DFT results

a-SiO<sub>2</sub> terminated by OH at an areal density of 4.1 nm⁻², band of the Si-O stretch of OH bonded to Si (mixed with the motion of the slab's own bonds; 2 modes per cell) at the reacting site after the step O-H* + Si(nPr)(OMe)3 → O-Si(nPr)(OMe)2* + MeOH, 1.5 nm² cell / PBEsol (remark: not checked against measurements; one small patch, and a learned potential made the glass; the product may have lower forms; less sure, as it couples to atoms that were held; rough, from few k-points) / in-plane IR intensity per cell (x + y): 480 km/mol
otherwise H-covered Si(001)-2×1, band of the antisymmetric deformation of GeH3 bonded to Ge (4 modes per cell) at the reacting site after the step Ge2H6(g) → GeH3* + GeH3* (at neighbouring atoms of two dimers in one row (bare Ge and bare Ge)), 2.4 nm² cell / r2SCAN+rVV10 (remark: not checked against measurements; this method's intensities are noisy on Si and Ge, and weak ones by twofold or more; the product may have lower forms) / per-cell infrared absorption intensity for light polarized normal to the surface: 5.0 km/mol
NH<sub>2</sub>/NH-terminated β-Si<sub>3</sub>N<sub>4</sub>(0001) (6.0 NH<sub>2</sub> nm⁻², 6.0 NH nm⁻²), band of the Si-N stretch of NH2 bonded to Si (mixed with the motion of the slab's own bonds; 4 modes per cell) at the reacting site before the step N-H* + MoF6 → N-MoF5* + HF, 1.5 nm² cell / rev-vdW-DF2 (remark: not checked against measurements) / per-cell infrared absorption intensity for light polarized normal to the surface: 81 km/mol